| Compound | measured | Functional | ρ [g/cm3] | Energy above the convex hull of competing phases [meV per atom] | Cohesive energy per atom [eV atom⁻¹] |
|---|---|---|---|---|---|
| gamma-triphosphorus pentanitride | density 3.65 g/cm³ (γ) | r2SCAN | 3.48 | 238 | 4.45 |